Calculated properties

With r2SCAN50, we obtain for a neutral Si interstitial in Sn8GeSi7 in P-4 (32-atom cell) a computed widest gap near the Fermi level of 1.790 eV and a computed gap between filled and empty levels of 1.790 eV. With vdW-DF2, we obtain for MgSnC2O6 in R-3 a computed widest gap near the Fermi level of 3.786 eV and a computed gap between filled and empty levels of 3.786 eV. Calculations on Ga substituting for B in AlB3N4 in P-43m (1 in 12) with HSE06 yield a computed widest gap near the Fermi level of 4.863 eV and a computed gap between filled and empty levels of 4.863 eV. Calculations on a sheet of Ga6Te5Se with HSE06 yield a computed widest gap near the Fermi level of 2.185 eV and a computed gap between filled and empty levels of 2.185 eV. With r2SCAN0, we obtain for the point defect Al_i× in Ga6Al2NP7 in Cm (periodic cell with 48 atoms) a computed widest gap near the Fermi level of 0.430 eV, a computed gap between filled and empty levels of 0.000 eV, a net spin moment of the cell of 1 μB and a largest spin moment on one atom of 0.099 μB. Calculations on Si substituting for Al (next to 4 As) in Al3As2Sb in Pmn21 (1 in 12) with mTASK yield a computed widest gap near the Fermi level of 1.117 eV and a computed gap between filled and empty levels of 0.000 eV. Calculations on ordered Mg0.25Cd0.25Zn0.5O in Pm with WC yield a computed widest gap near the Fermi level of 0.836 eV and a computed gap between filled and empty levels of 0.836 eV. Calculations on the point defect In_Zn in Zn2MnPN4 in Fmm2 (1/8 substitution) with PBEsol yield a computed widest gap near the Fermi level of 0.297 eV and a computed gap between filled and empty levels of 0.000 eV.